Computed values

tetragonal Mg₂IrIn (space group #119); r2SCAN meta-GGA; DOS at the Fermi level (SOC included) 0.34 per eV per atom
tetragonal ZrNi₉Zn₂ (space group #123); r2SCAN meta-GGA; Zr 4d orbital occupancy per atom 3.3; mean energy of the filled zirconium 4d states measured from the Fermi level -3.04 eV; Ni 3d orbital occupancy per atom 8.9; mean energy of the filled nickel 3d states measured from the Fermi level -1.87 eV; Zn 3d orbital occupancy per atom 10; mean energy of the filled zinc 3d states measured from the Fermi level -7.17 eV
Rb3Cu2InF9 (space group C2/m); HSE06 hybrid DFT; calculated Eg (one spin channel) 3.75 eV
orthorhombic CaAg₅Sn₂ (space group #71); r2SCAN meta-GGA; volume 22.2 Å³/atom
monoclinic Y₆Ge₃TeSe₂ (space group #12); r²SCAN+rVV10; stiffness coefficient c44 67.9 GPa; stiffness coefficient c55 41.6 GPa; stiffness coefficient c66 35.7 GPa; stiffness coefficient c15 14.1 GPa; stiffness coefficient c25 -5.9 GPa; stiffness coefficient c35 -7.3 GPa
orthorhombic Ca(HF₂)₂ (space group #70); r2SCAN meta-GGA; a-axis electron effective mass 0.58 m0; electron effective mass me* along the b direction 0.58 m0; me*[001] 0.60 m0
Na2CeCu2S4 (space group C2/m); HSE06 hybrid DFT; calculated smallest valence-to-conduction band separation at the same k-point 1.46 eV; calculated SOC-corrected band gap 1.18 eV; calculated minimum vertical band gap in the presence of SOC 1.39 eV
hexagonal Ni₂PTe₂ (space group #194); r²SCAN+rVV10; ħω_p 5.03 eV; rms band velocity at the Fermi level 6.17 ×10⁵ m/s; bulk resistivity × electron mean free path 12.6 ×10⁻¹⁶ Ω m²; min. plasma freq. 1.36 eV; largest principal value of ωp 6.09 eV; ρ0λ along the best axis 8.68 ×10⁻¹⁶ Ω m²
trigonal LiSrPuCl₆ (space group #163); r²SCAN+U; site-projected magnetic moment of Pu 4.72 Bohr magnetons
kolbeckite (ScPO₄·2H₂O); r2SCAN meta-GGA; band-gap shift per unit pressure 53.2 meV/GPa; calculated volume deformation potential of the band gap aV -3.06 eV; calculated direct band gap deformation potential ∂Eg,dir/∂ln V -3.06 eV; hydrostatic bulk modulus 57.5 GPa
tetragonal Y₂Pt₅Cu₂Zn (space group #127); r2SCAN meta-GGA; imaginary part of the interband dielectric function at 0.5 eV 61; imaginary part of the interband dielectric function at 0.75 eV 63; imaginary part of the interband dielectric function at 1 eV 48; imaginary part of the interband dielectric function at 1.25 eV 40; imaginary part of the interband dielectric function at 1.5 eV 31; imaginary part of the interband dielectric function at 2 eV 23
Ti3TeS5 (space group P3m1); r²SCAN+rVV10; G-modulus 26.4 GPa; elastic modulus 64.9 GPa; negative ratio of transverse to axial strain 0.23; crystallographic density Dx 3.87 g/cm³; hydrostatic bulk modulus 33.0 GPa; AU 3.2
Ta5Ni (space group C2/m); r2SCAN meta-GGA; average Bader charge of Ta 0.19 e; average Bader charge of Ni -0.96 e
tetragonal CoNi₄Ga₅ (space group #123); r2SCAN meta-GGA; volume 11.9 Å³/atom
rhombohedral ScTiN₂ (space group #166); r2SCAN meta-GGA; C_abs/V of a small sphere in water (400–700 nm) 22 μm²/μm³; C_abs/V of a small sphere in water (700–1350 nm) 18 μm²/μm³
monoclinic Tl₂Sr₃Br₈ (space group #12); r²SCAN+rVV10; nearest-neighbour Sr–Br distance 3.00 Å; nearest-neighbour Tl–Br distance 3.25 Å
trigonal ZnCrPuO₆ (space group #163); r²SCAN+U; Zn 3d orbital occupancy per atom 9.9; occupied Zn 3d band center relative to the valence band maximum -5.20 eV; Cr 3d orbital occupancy per atom 4.0; occupied Cr 3d band center relative to the valence band maximum -2.52 eV; Pu 6d orbital occupancy per atom 1.6; occupied Pu 6d band center relative to the valence band maximum -4.62 eV
hexagonal ScHfAu₂Ga₂ (space group #187); r2SCAN meta-GGA; DOS at the Fermi level (SOC included) 0.64 per eV per atom
HoCu4Au (space group F-43m); r2SCAN meta-GGA; PDOS(EF) of holmium 5d orbitals per eV per atom of Ho 0.97; PDOS(EF) of copper 3d orbitals per eV per atom of Cu 0.18; PDOS(EF) of gold 5d orbitals per eV per atom of Au 0.039
trigonal CsPu(AsO₄)₂ (space group #147); r2SCAN meta-GGA; absolute local spin moment on Pu including SOC 2.58 Bohr magnetons; net spin moment μS from a spin-orbit calculation 2.84 μB per formula unit
rhombohedral CsGdO₂ (space group #166); r2SCAN meta-GGA; electron effective mass 0.50 m0
LaPtSi (space group I41md); r2SCAN meta-GGA; reflection dip wavelength λ_dip 460 nm; reflectance at the dip minimum 35 %
triclinic Cu₄O(PO₄)₂ (space group #2); r²SCAN+U; average QTAIM atomic volume of Cu 10.4 Å^3; average QTAIM atomic volume of P 2.8 Å^3; average QTAIM atomic volume of O 13.6 Å^3
rhombohedral NiPdPt₂ (space group #166); r2SCAN meta-GGA; DOS at the Fermi level (SOC included) 0.60 per eV per atom
InCrSbO6 (space group P42nm); r²SCAN+U; effective density of states for holes at T = 300 K 1.2e+20 cm^-3; splitting between the top valence band and the next same-spin band 0.00 eV; energy separation between the spin-up and spin-down valence-band maxima 0.25 eV
GaAlF4 (space group C2/m); r²SCAN+rVV10; F 2p orbital occupancy per atom 5.6; occupied F 2p band center relative to the valence band maximum -4.68 eV
rhombohedral LaPdCuAu (space group #160); r2SCAN meta-GGA; bare Drude plasma energy 4.19 eV; minimum unscreened plasma energy over polarizations 2.86 eV; lowest plasmon energy ħω_pl 9.57 eV; −Re(ε)/Im(ε) at a wavelength of 633 nm 0.32; opaque-surface solar absorptance α_sol 41 %; daylight transmission at 10 nm thickness 33 %
monoclinic Ba₄TeI₄ (space group #12); r²SCAN+rVV10; average Bader charge of Ba 1.28 e; average Bader charge of Te -1.63 e; average Bader charge of I -0.87 e
orthorhombic BaPt₃Ga₅ (space group #63); r2SCAN meta-GGA; C_abs/V of a small sphere in water (400–700 nm) 23 μm²/μm³; C_abs/V of a small sphere in water (700–1350 nm) 4.4 μm²/μm³
monoclinic CeAg₂Br₈ (space group #12); r2SCAN meta-GGA; r2SCAN-calculated gap in the absence of spin-orbit effects 0.86 eV
orthorhombic MgCu₅In₇ (space group #44); r2SCAN meta-GGA; ħω_p 5.61 eV; rms band velocity at the Fermi level 8.96 ×10⁵ m/s; bulk resistivity × electron mean free path 14.8 ×10⁻¹⁶ Ω m²; min. plasma freq. 5.20 eV; largest principal value of ωp 6.03 eV; ρ0λ along the best axis 13.1 ×10⁻¹⁶ Ω m²
α-CrF₄; r²SCAN+U+rVV10; average Bader charge of Cr 2.32 e; average Bader charge of F -0.58 e